Calculated properties

When gaseous Cu(PF3)⁻ (anion of: (trifluorophosphine)copper) is calculated with ωB97M-V//ωB97X-D3(BJ), the ground-state spin multiplicity (2S + 1) is 1.
When the gas-phase dissociative electron attachment e⁻ + MoMeF3 → MoMeF2⁻ + F is calculated with B2GP-PLYP-D3(BJ)//ωB97X-D3(BJ) (remark: not checked against measurements), the thermodynamic threshold energy at 0 K is 4.04 eV.
When the gas-phase reaction Al2(CH3)6 → 2 Al(CH3)3 is calculated with CCSD(T)//PBE0-D3(BJ) (remark: not checked against measurements), the dissociation enthalpy ΔH_diss at 298 K is 85.3 kJ/mol.
When the reaction Ni(tfac)* + Cl* → Ni vacancy + NiCl(tfac)(g) (tfac = trifluoroacetylacetonate) at a top Ni atom (originally bonded to 5 Cl) on NiCl2(10-14) surface (cell area 1.44 nm²) is calculated with ωB97M-V//r2SCAN+rVV10 (remark: not checked against measurements), the desorption energy of the etching product is 3.07 eV.
We ran r2SCAN on a free-standing (0001) slab, 2.99 nm thick, of Ru (P63/mmc) (thickness: 14 atomic layers, adsorbate: O (ordered, top side only), coverage: 7.9 atoms/nm²) (remark: a slightly lower magnetic state may exist) and found that its density of states at the Fermi energy per conductor atom is 0.884 states/(eV atom).
We ran optB88-vdW//r2SCAN+rVV10 on the reaction Si-H* + SnCl4 → Si-Cl* + SnHCl3 on Si(110), with one H on each top Si atom (1.25 nm² cell) (remark: r2SCAN+rVV10 missed its lab check on barriers) and found that its barrier height measured from the adsorbed state is 1.28 eV and its E_TS − E(separated reactants) is 0.80 eV.
We ran PBE0-D3(BJ)/SMD//B3LYP-D4 with no outer waters on the aqueous conversion of [Bi(C6H5N3)(H2O)8]³⁺ (tricapped trigonal prismatic, singlet, ligand bound by 1 ring N, protonated at ring N) to [Bi(C6H5N3)(H2O)7]³⁺ (square antiprismatic, singlet, ligand bound by 1 ring N, protonated at ring N) (balanced by liquid water; ligand, in any protonation state: benzotriazole) (remark: not checked against measurements) and found that its standard free energy change ΔG° at 25 °C is -8.2 kJ/mol.
We ran r2SCAN on an O atom (bonded to 1 In, 1 Ga and 2 Zn; 2.72 Å from the defect) at interstitial H (charge -1; as a hydroxyl; nearest metals Zn at 2.3 Å, Zn at 2.5 Å, Zn at 2.6 Å, In at 2.7 Å and Ga at 3.3 Å) in InGaZnO4 in the amorphous phase (remark: not checked against measurements; a learned potential made the glass; it may ionize in a larger cell; metals trap two of the electrons, and in HSE06 such forms are almost never as stable as charge +1; without the cell's charged background, about 0.2 eV higher per unit of positive charge; with the core hole its sign may differ) and found that its O 1s XPS binding energy shift (initial-state approximation) referenced to the mean of all O sites in the defect-free film is 0.13 eV and its initial-state O 1s core-level binding energy shift relative to the same atom in the defect-free structure is 0.30 eV.